[MACE-MPA-0 (machine-learned potential)] hexagonal Ni3Fe3Sn2 [P-6m2, hexagonal]: elastic constant C44 = 50.49 GPa, Poisson's ratio (Hill average) = 0.332, longitudinal speed of sound in a polycrystal = 4.817 km/s, transverse speed of sound in a polycrystal = 2.417 km/s, elastic Debye temperature = 337.9 K
[optB88-vdW] beta′-CuZn: elastic constant C44 = 73.91 GPa, Poisson's ratio (Hill average) = 0.389 [measured: C44 82 GPa (B2, single crystal, 298 K), Poisson's ratio 0.356 (298 K, adiabatic, Hill average of single-crystal elastic constants, ultrasonic)]
[Stillinger-Weber (force field)] trigonal Cd2HgTe3 [P3m1, trigonal]: elastic constant C44 = 16.25 GPa, Poisson's ratio (Hill average) = 0.315, longitudinal speed of sound in a polycrystal = 3.174 km/s, transverse speed of sound in a polycrystal = 1.650 km/s, elastic Debye temperature = 169.9 K
[MACE-MPA-0 (machine-learned potential)] SnSiO4 [P-3m1]: elastic constant C44 = 3.57 GPa, Poisson's ratio (Hill average) = 0.425
[PET-OMat-S (machine-learned potential)] Li3Nb2Ir3B [R3m]: elastic constant C44 = 27.53 GPa
[PET-OMat-S (machine-learned potential)] Ni2PCl [P-4m2]: elastic constant C44 = 17.82 GPa, Poisson's ratio (Hill average) = 0.367, longitudinal speed of sound in a polycrystal = 4.726 km/s, transverse speed of sound in a polycrystal = 2.167 km/s, elastic Debye temperature = 290.4 K
[PET-MAD-S 1.6 (machine-learned potential)] hexagonal BaY2Zr [P-6m2, hexagonal]: elastic constant C44 = 6.91 GPa, Poisson's ratio (Hill average) = 0.335, longitudinal speed of sound in a polycrystal = 2.997 km/s, transverse speed of sound in a polycrystal = 1.492 km/s, elastic Debye temperature = 153.8 K
[PET-OMAD-S (machine-learned potential)] tetragonal InAl2P3 [I-4m2, tetragonal]: elastic constant C44 = 46.64 GPa, Poisson's ratio (Hill average) = 0.296, Vickers hardness (empirical estimate) = 5.457 GPa, longitudinal speed of sound in a polycrystal = 6.152 km/s, transverse speed of sound in a polycrystal = 3.311 km/s, elastic Debye temperature = 393.0 K